DFT results

Calculations on the band of the bend of OH bonded to Si (the highest in wavenumber of 6 such; one mode per cell) at the reacting site before the step Si-O-H* + HfCl4 → Si-O-HfCl3* + HCl (earlier: SiCl4 binds at O-H and loses Cl as HCl, then H2O replaces the grafted group's Cl with OH, releasing HCl (three times)) on hydroxylated (101) face of α-cristobalite SiO2 with 4.9 OH nm⁻² present as single silanols (1.6 nm² cell) with rev-vdW-DF2 (remark: such values missed their lab check in r2SCAN+rVV10) yield a harmonic normal-mode frequency of 1235 cm^-1.